Simulation summary

We ran r2SCAN+rVV10 on rhombohedral La2C in R-3m, #166 and found that its crystallographic density D_x is 5.80 g/cm3, its formation energy with respect to competing phases is -35 meV/atom, its cohesive energy is 5.61 eV/atom and its D(E_F) is 0.60 per eV per atom. We ran r2SCAN+D3 on orthorhombic HgIBr in Pmmn, #59 and found that its formation energy is -0.42 eV/atom.